Computed values

r2SCAN+rVV10 predicts that the band of the rock of CH3 bonded to C (mixed with the Mo-N stretch of N bonded to C and Mo; the highest in wavenumber of 4 such; one mode per cell) at the reacting site after the step N-H* + Mo(NtBu)2(NMe2)2 → N-Mo(NtBu)2(NMe2)* + HNMe2 on β-Si<sub>3</sub>N<sub>4</sub>(0001) functionalized with NH<sub>2</sub> at 6.0/nm² and NH at 6.0/nm² (1.5 nm² supercell) (remark: the product may have lower forms) has a fraction of the band's vibrational character from the assigned motion of 61 %. r2SCAN+rVV10 gives the band of the bend of OH bonded to Si (mixed with the Si-O stretch of OH bonded to Si; motion of the slab's own bonds; the lower in wavenumber of 2 such; 3 modes per cell) at the reacting site after the step B-O-H* + HfCl4 → B-O-HfCl3* + HCl (earlier: BCl3 binds at O-H and loses Cl as HCl, then H2O replaces the grafted group's Cl with OH, releasing HCl (twice)) on α-cristobalite SiO<sub>2</sub>(101) surface with 4.9 single silanol groups per nm² (1.6 nm² supercell) (remark: the product may have lower forms) a fraction of the band's vibrational character from the assigned motion of 45 %.